Simulation summary

## LiSbS2 (space group Pnma)
rVV10 results
bulk modulus K: 34 GPa

## S$_3$Se$_3$Sn$_2$Ti (space group P3m1)
HSE06+D3(BJ) results
bulk modulus K: 44 GPa

## CdH$_5$K$_3$ (space group I4/mcm)
DFT-PBEsol results
bulk modulus K: 17 GPa

## BrCl$_2$HK$_4$ (space group P2/m)
PET-OMAD-S+D3(BJ) (machine-learned potential) results
bulk modulus K: 17 GPa